Simulation summary

Ge in P4_32_12, shear strain of +1.12% between the [110] and [001] directions by HSE06 → calculated VBM–CBM gap 0.93 eV
BeHg4Se2Te3 in Imm2 by r²SCAN (remark: without LO-TO splitting) → top zone-centre optical mode 415 cm⁻¹
VCs2I3F in Immm, uniaxial strain ∥ [010]: +3% by HISS (remark: without LO-TO splitting) → top zone-centre optical mode 312 cm⁻¹
GaAlInSc2N5 in Cm by PBEsol → bulk modulus 203 GPa
LiAg3In2Cl6 (lithium silver indium chloride) in C2 by r²SCAN → mean high-frequency relative permittivity 4.265, static refractive index n(0) averaged over directions 2.065
B2PSb in R3m, (0001)-plane biaxial strain: +4.5%, cell clamped out of plane by HSE06 → calculated VBM–CBM gap 1.21 eV
intermetallic ZrTiAg in I4mm, uniaxial strain ∥ [100]: +1% by HSE06 → mean density of states in a window of roughly ±0.2 eV centred on EF 0.359 states/eV per atom, ⟨vF⟩ 5.052 10⁵ m/s, total energy per atom referenced to zero strain 0.663 meV atom⁻¹, stress along the uniaxial loading direction (positive for tension) 1.175 GPa
intermetallic TaPt8 in I4/mmm, under uniaxial strain of +1.6% in the [100] direction, other dimensions fixed by PBEsol → mean density of states in a window of roughly ±0.2 eV centred on EF 0.870 states/eV per atom, total energy per atom referenced to zero strain 4.765 meV atom⁻¹, stress along the uniaxial loading direction (positive for tension) 6.074 GPa